First-principles data

crystal  space group  system  theory  remark  result
TaNb2Mo5  I4/mmm  neutral Mo-on-Nb antisite, 32-atom cell, from the pure elements  PET-MAD-S 1.6 (machine-learned potential)  -  formation enthalpy 0.2 eV
Y5Sc4In4  I4/m  (101) surface, 4.4 Å film  PBEsol  -  electronic DOS in a window of about ±0.2 eV centered on the Fermi energy 1.076 states/eV per atom
Y3Zn2Ga  -  (110)-oriented slab, ~8 Å thick  mBEEF  -  theoretical electronic band gap 0.0 eV
SnSi3C2Ge2  Fmm2  (110) surface, 12.3 Å film  LDA  -  conduction band minimum below the vacuum level 4.5 eV
rhombohedral TiPd4Al3 (11-20)  No. 166  slab thickness = 8.7 Å  WC  -  WF 4.4 eV
orthorhombic Cs2AgAuCl5F  No. 42  -  SevenNet-l3i5+D3(BJ) (machine-learned potential)  -  mean atomic volume 28 A^3/atom
hexagonal ordered Ba0.5Sr0.5  No. 194  neutral Ba vacancy (VBa), in the barium-rich limit, using a cell of 36 atoms  PET-OMAD-S (machine-learned potential)  -  formation enthalpy 0.8 eV
trigonal SrMgZn2Ge2  No. 164  -  HISS  -  electronic DOS in a window of about ±0.4 eV centered on the Fermi energy 0.116 states/eV per atom
cubic MgLa7  No. 225  neutral La on the Mg site (LaMg), simulation box of 32 atoms  r2SCAN  -  electronic DOS in a window of about ±0.4 eV centered on the Fermi energy 1.336 states/eV per atom
hexagonal YRuP  No. 189  Au atom occupying a Ru lattice site (AuRu), substitution level 1/9  r2SCAN  -  cell length a 6.794 angstrom; lattice parameter c 3.895 angstrom; average bond length at the dopant site (12 nearest neighbors) 2.950 angstrom; lattice volume change on a per-atom basis 1.577 %
monoclinic Sc4AsTe4  No. 12  -  r2SCAN  -  cell length a 13.59 angstrom; cell parameter along the b axis 4.058 angstrom; lattice parameter c 10.04 angstrom
hexagonal Ru4Pt  No. 194  Pd atom occupying a Pt lattice site (PdPt), with 12.5% palladium  v2-sregTM  -  electronic DOS in a window of about ±0.4 eV centered on the Fermi energy 0.954 states/eV per atom
TiO2-II  No. 60  Lu atom occupying a Ti lattice site (LuTi), substitution level 1/16  r2SCAN  -  substitutional energy 1.8 eV
tetragonal BaAuZn2Si (100)  No. 107  slab thickness = 4.4 Å  HSE06  -  theoretical electronic band gap 0.0 eV
Cs2PuO2Cl4  C2/m  (001) surface, 11.8 Å film  HSE06  -  ionisation energy 7.6 eV
tetragonal Fe3Co4Pt  No. 139  -  HSE06  -  electronic DOS in a window of about ±0.4 eV centered on the Fermi energy 0.339 states/eV per atom; spin polarization P close to the Fermi level -38.61 %; max. atomic spin moment m_s 3.415 μ_B
cubic Hf3Au2Al  No. 227  Cu atom occupying an Au lattice site (CuAu), substitution level 1/8  HSE06  -  theoretical gap between the highest occupied and lowest unoccupied levels 0.000 eV
Cu2CdSnSSe3  Cm  Cl substituting for Se (site 2 of 2), 1 in 12  r2SCAN  -  cell length a 8.132 angstrom; cell parameter along the b axis 8.166 angstrom; lattice parameter c 7.016 angstrom; average bond length at the dopant site (4 nearest neighbors) 2.659 angstrom; lattice volume change on a per-atom basis 0.448 %
Ruddlesden-Popper Ba2SnO4  I4/mmm  Mo substituting for Sn, 1 in 5  HSE06  -  theoretical largest spacing between adjacent energy levels near the Fermi level 2.082 eV; theoretical gap between the highest occupied and lowest unoccupied levels 1.792 eV; total spin moment per cell 2 μ_B; max. atomic spin moment m_s 1.636 μ_B
tetragonal LaYMg6  No. 123  -  vdW-DF-cx  -  electronic DOS in a window of about ±0.4 eV centered on the Fermi energy 0.497 states/eV per atom
stannite-type Ag2ZnSnS4  -  Cd atom occupying an Ag lattice site (CdAg), substitution level 1/8  HSE06  -  theoretical largest spacing between adjacent energy levels near the Fermi level 1.047 eV; theoretical gap between the highest occupied and lowest unoccupied levels 0.000 eV
Ba2Pd6SiP  R-3m  neutral Ba vacancy, 30-atom cell, from the pure elements  r2SCAN  -  formation enthalpy 3.5 eV
monoclinic Sr7CaSb2As2  No. 5  pair in the middle configuration  HSE06  doubtful: it includes the strain energy of another functional's geometry  binding energy E_b of the defect pair (negative for attraction) -0.010 eV
Au3Cu13  Amm2  -  SOGGA  -  electronic DOS in a window of about ±0.4 eV centered on the Fermi energy 0.294 states/eV per atom
orthorhombic RuNi4  No. 71  -  r2SCAN  -  theoretical electronic band gap 0.0 eV
CoNi2Si6  C2/m  -  r²SCAN+rVV10  doubtful: it includes the strain energy of another functional's geometry  enthalpy of formation -0.4 eV atom⁻¹
monoclinic Cd3Hg3S5Te  No. 8  neutral S vacancy (VS) (site 3 of 3), simulation box of 36 atoms  HSE06  -  theoretical largest spacing between adjacent energy levels near the Fermi level 1.662 eV; theoretical gap between the highest occupied and lowest unoccupied levels 1.662 eV
hexagonal La6RhTe2  No. 189  -  PET-OMat-S (machine-learned potential)  -  enthalpy of formation -0.9 eV atom⁻¹
cubic MgPtAgGa  No. 216  Cd atom occupying a Mg lattice site (CdMg), substitution level 1/8  r2SCAN  -  cell length a 6.341 angstrom; average bond length at the dopant site (8 nearest neighbors) 2.789 angstrom; lattice volume change on a per-atom basis 0.732 %
monoclinic Sn2O3  No. 12  two-dimensional (2D) nanosheet, 1 monolayer  HISS  -  conduction band minimum below the vacuum level 3.0 eV
GeAs2Te4  R-3m  Bi substituting for As, 25% Bi  rVV10  -  theoretical largest spacing between adjacent energy levels near the Fermi level 0.242 eV; theoretical gap between the highest occupied and lowest unoccupied levels 0.242 eV
triclinic Cd4AtCl7  No. 1  -  PBEsol  doubtful  directional harmonic mean hole mass ⟨1/m_h*⟩⁻¹ 1.820 m_0